First-principles data

When half-Heusler PdMnTe is calculated with r²SCAN, the elastic constant (C11) is 105 GPa, the elastic constant (C12) is 82.0 GPa and the elastic constant (C44) is 23.2 GPa.

We ran r2SCAN+rVV10 on orthorhombic SiSe (Cmc2$_{1}$, #36) and found that its elastic constant (C44) is 9.7 GPa, its elastic constant (C55) is 13.1 GPa and its elastic constant (C66) is 20.3 GPa.

We ran r²SCAN on monoclinic Al$_{7}$Ti$_{3}$ (C2/m, #12) and found that its elastic constant (C44) is 103 GPa, its elastic constant (C55) is 80.1 GPa, its elastic constant (C66) is 92.7 GPa, its elastic constant (C15) is 6.5 GPa, its elastic constant (C25) is -2.8 GPa and its elastic constant (C35) is -11.0 GPa.

We ran r²SCAN on cubic In$_{2}$Ni$_{6}$C (Fm-3m, #225) and found that its elastic constant (C11) is 230 GPa, its elastic constant (C12) is 155 GPa and its elastic constant (C44) is 65.2 GPa.

When monoclinic Ti$_{7}$Zr$_{5}$O$_{24}$ (Pc, #7) is calculated with r²SCAN, the elastic constant (C46) is 0.1 GPa.

When orthorhombic Pt$_{3}$Fe (Cmmm, #65) is calculated with r²SCAN, the elastic constant (C44) is 107 GPa, the elastic constant (C55) is 62.6 GPa and the elastic constant (C66) is 112 GPa.

We ran r2SCAN+rVV10 on BaGe2As2 (P42mc) and found that its elastic constant (C11) is 107 GPa, its elastic constant (C12) is 18.7 GPa, its elastic constant (C13) is 30.9 GPa, its elastic constant (C33) is 91.3 GPa, its elastic constant (C44) is 33.9 GPa and its elastic constant (C66) is 24.0 GPa.

When Ca3AlN (Pm-3m) is calculated with r²SCAN, the elastic constant (C11) is 98.0 GPa, the elastic constant (C12) is 31.8 GPa and the elastic constant (C44) is 44.3 GPa.

We ran r²SCAN on triclinic Mn$_{8}$MoHf$_{3}$ (P1, #1) and found that its elastic constant (C45) is -1.5 GPa, its elastic constant (C46) is -0.7 GPa and its elastic constant (C56) is -7.0 GPa.

When tetragonal RhSb$_{2}$O$_{6}$ (P4$_{2}$/mnm, #136) is calculated with r²SCAN, the elastic constant (C11) is 242 GPa, the elastic constant (C12) is 179 GPa, the elastic constant (C13) is 151 GPa, the elastic constant (C33) is 408 GPa, the elastic constant (C44) is 81.7 GPa and the elastic constant (C66) is 170 GPa.

We ran r²SCAN on YMg8Zn4 (I4/mmm) and found that its elastic constant (C11) is 120 GPa, its elastic constant (C12) is 16.5 GPa, its elastic constant (C13) is 26.8 GPa, its elastic constant (C33) is 103 GPa, its elastic constant (C44) is 38.3 GPa and its elastic constant (C66) is 40.6 GPa.

We ran r²SCAN on rhombohedral Pt$_{6}$Ba$_{2}$GeB (R-3m, #166) and found that its elastic constant (C11) is 148 GPa, its elastic constant (C12) is 96.7 GPa, its elastic constant (C13) is 124 GPa, its elastic constant (C33) is 179 GPa, its elastic constant (C44) is 41.9 GPa and its elastic constant (C14) is -8.7 GPa.

We ran r²SCAN on trigonal GaCu$_{2}$Sc$_{3}$ (P-3m1, #164) and found that its elastic constant (C11) is 162 GPa, its elastic constant (C12) is 66.1 GPa, its elastic constant (C13) is 50.7 GPa, its elastic constant (C33) is 176 GPa, its elastic constant (C44) is 40.8 GPa and its elastic constant (C14) is -18.3 GPa.

We ran r²SCAN on monoclinic IrTi$_{4}$Hf (C2/m, #12) and found that its elastic constant (C11) is 253 GPa, its elastic constant (C12) is 89.1 GPa, its elastic constant (C13) is 86.0 GPa, its elastic constant (C22) is 228 GPa, its elastic constant (C23) is 108 GPa and its elastic constant (C33) is 227 GPa.

We ran r²SCAN on orthorhombic Mn$_{4}$Y$_{3}$Ge$_{4}$ (Immm, #71) and found that its elastic constant (C11) is 176 GPa, its elastic constant (C12) is 61.2 GPa, its elastic constant (C13) is 39.7 GPa, its elastic constant (C22) is 141 GPa, its elastic constant (C23) is 37.4 GPa and its elastic constant (C33) is 194 GPa.

When orthorhombic FeSrNaF$_{6}$ (P2$_{1}$2$_{1}$2$_{1}$, #19) is calculated with r2SCAN+U, the elastic constant (C11) is 69.2 GPa, the elastic constant (C12) is 29.4 GPa, the elastic constant (C13) is 38.9 GPa, the elastic constant (C22) is 51.4 GPa, the elastic constant (C23) is 28.7 GPa and the elastic constant (C33) is 76.3 GPa.

We ran r²SCAN on trigonal GaRh$_{3}$Sc$_{2}$ (P-3m1, #164) and found that its elastic constant (C11) is 267 GPa, its elastic constant (C12) is 119 GPa, its elastic constant (C13) is 119 GPa, its elastic constant (C33) is 267 GPa, its elastic constant (C44) is 78.4 GPa and its elastic constant (C14) is -5.4 GPa.

When tetragonal Zn$_{2}$PtIr (P4/mmm, #123) is calculated with r²SCAN, the elastic constant (C11) is 265 GPa, the elastic constant (C12) is 201 GPa, the elastic constant (C13) is 177 GPa, the elastic constant (C33) is 295 GPa, the elastic constant (C44) is 110 GPa and the elastic constant (C66) is 116 GPa.

When monoclinic PdFeTi$_{6}$ (C2/m, #12) is calculated with r²SCAN, the elastic constant (C46) is -15.8 GPa.

We ran r²SCAN on orthorhombic Y$_{3}$GeSe$_{2}$ (Immm, #71) and found that its elastic constant (C11) is 140 GPa, its elastic constant (C12) is 22.9 GPa, its elastic constant (C13) is 62.4 GPa, its elastic constant (C22) is 197 GPa, its elastic constant (C23) is 24.0 GPa and its elastic constant (C33) is 133 GPa.

When Na6P4O10·4H2O (P-1) is calculated with r²SCAN, the elastic constant (C45) is 0.8 GPa, the elastic constant (C46) is 0.6 GPa and the elastic constant (C56) is 1.4 GPa.

When triclinic Y$_{3}$La$_{3}$Ca (P-1, #2) is calculated with r²SCAN, the elastic constant (C45) is -0.3 GPa, the elastic constant (C46) is 0.2 GPa and the elastic constant (C56) is -0.1 GPa.

We ran r²SCAN on chalcopyrite CdGeP$_{2}$ (I-42d, #122) and found that its elastic constant (C11) is 113 GPa, its elastic constant (C12) is 54.0 GPa, its elastic constant (C13) is 58.3 GPa, its elastic constant (C33) is 100 GPa, its elastic constant (C44) is 52.6 GPa and its elastic constant (C66) is 50.2 GPa.

When orthorhombic Ga$_{4}$CuRhY$_{2}$ (Amm2, #38) is calculated with r²SCAN, the elastic constant (C44) is 45.6 GPa, the elastic constant (C55) is 57.9 GPa and the elastic constant (C66) is 92.6 GPa.

We ran r2SCAN+rVV10 on triclinic C$_{20}$H$_{14}$N$_{6}$PdS$_{4}$ (P-1, #2) and found that its elastic constant (C44) is 5.9 GPa, its elastic constant (C55) is 8.4 GPa, its elastic constant (C66) is 6.1 GPa, its elastic constant (C14) is -1.0 GPa, its elastic constant (C15) is 3.3 GPa and its elastic constant (C16) is -5.6 GPa.

We ran r2SCAN+U on monoclinic CrMnY$_{2}$O$_{6}$ (P2$_{1}$/c, #14) (remark: elastically unstable) and found that its elastic constant (C44) is 119 GPa, its elastic constant (C55) is 92.5 GPa, its elastic constant (C66) is -31.2 GPa, its elastic constant (C15) is -12.3 GPa, its elastic constant (C25) is 5.5 GPa and its elastic constant (C35) is -4.4 GPa.

We ran r²SCAN on triclinic Ca$_{2}$Li$_{2}$Si$_{5}$O$_{13}$ (P-1, #2) and found that its elastic constant (C11) is 175 GPa, its elastic constant (C12) is 46.5 GPa, its elastic constant (C13) is 38.8 GPa, its elastic constant (C22) is 133 GPa, its elastic constant (C23) is 34.8 GPa and its elastic constant (C33) is 199 GPa.

When Mg2ZnIn (P4/mmm) is calculated with r²SCAN, the elastic constant (C11) is 68.3 GPa, the elastic constant (C12) is 31.9 GPa, the elastic constant (C13) is 50.7 GPa, the elastic constant (C33) is 51.4 GPa, the elastic constant (C44) is 15.8 GPa and the elastic constant (C66) is 35.8 GPa.

When glaucochroite (MnCaSiO$_{4}$) is calculated with r2SCAN+U, the elastic constant (C44) is 53.8 GPa, the elastic constant (C55) is 57.6 GPa and the elastic constant (C66) is 46.4 GPa.

When triclinic Bi$_{10}$Ca$_{2}$O$_{17}$ (P1, #1) is calculated with r2SCAN+rVV10, the elastic constant (C44) is 15.2 GPa, the elastic constant (C55) is 2.6 GPa, the elastic constant (C66) is 19.8 GPa, the elastic constant (C14) is 1.2 GPa, the elastic constant (C15) is 1.7 GPa and the elastic constant (C16) is 5.3 GPa.

When monoclinic CaNa$_{4}$Si$_{2}$Se$_{6}$ (C2, #5) is calculated with r²SCAN, the elastic constant (C44) is 14.3 GPa, the elastic constant (C55) is 21.0 GPa, the elastic constant (C66) is 18.3 GPa, the elastic constant (C15) is -0.5 GPa, the elastic constant (C25) is 2.1 GPa and the elastic constant (C35) is -1.2 GPa.

When monoclinic FeZr$_{2}$Ge (P2$_{1}$/m, #11) is calculated with r²SCAN, the elastic constant (C44) is 97.9 GPa, the elastic constant (C55) is 57.0 GPa, the elastic constant (C66) is 90.8 GPa, the elastic constant (C15) is 11.8 GPa, the elastic constant (C25) is -18.3 GPa and the elastic constant (C35) is 9.9 GPa.